1. monoclinic ZrO2 [P21/c], Os on Zr's site, charge -3, spin 1/2, about C1 symmetry, nucleus: O with 2 Zr at 2.03 to 2.18 Å and 1 Os at 2.09 Å, 2.09 Å from the atom with the most spin: r2SCAN on HSE06 geometries (remark: this charge is never the stable one) ¹⁷O NQCC -2.47 MHz, site spin magnetisation (Voronoi-cell integration) 0.013 electrons
2. HfSiO$_{4}$ [I4$_{1}$/amd, #141], Y–Y defect pair ($\mathrm{Y_{Hf}}$–$\mathrm{Y_{Hf}}$), charge 0, spin 1, about C2h symmetry, nucleus: O with 1 Si at 1.68 Å and 2 Y at 2.35 to 2.45 Å, with the most spin, mean of 2 alike: r2SCAN on HSE06 geometries ¹⁷O NQCC -9.64 MHz, site spin magnetisation (Voronoi-cell integration) 0.595 electrons
3. hexagonal La2O3 [P-3m1], N on O's site next to Si on La's site, charge +3, spin 1/2, on the O site with 4 La at a mean 2.39 Å, about C1 symmetry, nucleus: O with 5 La at 2.41 to 2.99 Å, 3.13 Å from the atom with the most spin: r2SCAN on HSE06 geometries ¹⁷O NQCC 0.93 MHz, site spin magnetisation (Voronoi-cell integration) 0.031 electrons
4. α-Al$_{2}$O$_{3}$ [R$\bar{3}$c, #167], vacancy–Ga defect pair ($\mathrm{Vac_{O}}$–$\mathrm{Ga_{Al}}$), charge +1, spin 1/2, about C1 symmetry, nucleus: O with 3 Al at 1.83 to 1.98 Å and 1 Ga at 2.05 Å, 2.05 Å from the atom with the most spin: r2SCAN on HSE06 geometries (remark: this charge is never the stable one) ¹⁷O NQCC 2.81 MHz, site spin magnetisation (Voronoi-cell integration) 0.050 electrons
5. MgO [Fm-3m], Zr on Mg's site, charge +1, spin 1/2, about D4h symmetry, nucleus: O with 5 Mg at 2.06 to 2.14 Å and 1 Zr at 2.18 Å, 2.18 Å from the atom with the most spin, mean of 4 alike: r2SCAN on HSE06 geometries ¹⁷O NQCC -0.90 MHz, site spin magnetisation (Voronoi-cell integration) 0.061 electrons
6. monoclinic HfO$_{2}$ [P2$_{1}$/c, #14], Ta–Ca defect pair ($\mathrm{Ta_{Hf}}$–$\mathrm{Ca_{Hf}}$), charge -2, spin 1/2, about C1 symmetry, nucleus: O with 1 Ta at 2.04 Å and 2 Hf at 2.06 to 2.12 Å, 2.04 Å from the atom with the most spin: PBEsol on HSE06 geometries (remark: the sign means little, as η is near 1) ¹⁷O NQCC -1.55 MHz
7. HfZrO$_{4}$ [Pc, #7], N–La defect pair ($\mathrm{N_{O}}$–$\mathrm{La_{Zr}}$), polar orthorhombic phase, Hf and Zr in alternate (001) planes, charge +1, spin 1/2, on the O site with 2 Hf and 2 Zr at a mean 2.19 Å, about C1 symmetry, nucleus: O with 2 Zr at 2.12 to 2.27 Å and 2 Hf at 2.13 to 2.36 Å, 2.67 Å from the atom with the most spin: r2SCAN on HSE06 geometries ¹⁷O NQCC -1.22 MHz, site spin magnetisation (Voronoi-cell integration) 0.015 electrons
8. rutile TiO2 [P42/mnm], Al on Ti's site next to interstitial H, charge -1, spin 1/2, about C1 symmetry, nucleus: O with 3 Ti at 1.87 to 2.03 Å, 2.03 Å from the atom with the most spin, the lower in isotropic coupling's size of 2 such: DD-PBE0 on HSE06 geometries (remark: the sign means little, as η is near 1) ¹⁷O NQCC 1.25 MHz
9. rutile GeO$_{2}$ [P4$_{2}$/mnm, #136], F–As defect pair ($\mathrm{F_{O}}$–$\mathrm{As_{Ge}}$), charge +1, spin 1/2, about Cs symmetry, nucleus: O with 3 Ge at 1.87 to 1.91 Å, 4.33 Å from the atom with the most spin, mean of 2 alike: r2SCAN on HSE06 geometries (remark: this charge is never the stable one) ¹⁷O NQCC 7.91 MHz, site spin magnetisation (Voronoi-cell integration) 0.011 electrons
10. β-Ga$_{2}$O$_{3}$, S dopant on an O site, charge +3, spin 1/2, on the O site with 3 Ga at a mean 1.91 Å, about C1 symmetry, nucleus: O with 3 Ga at 1.85 to 1.97 Å, 2.82 Å from the atom with the most spin: r2SCAN on HSE06 geometries (remark: this charge is never the stable one) ¹⁷O NQCC 5.72 MHz, site spin magnetisation (Voronoi-cell integration) 0.062 electrons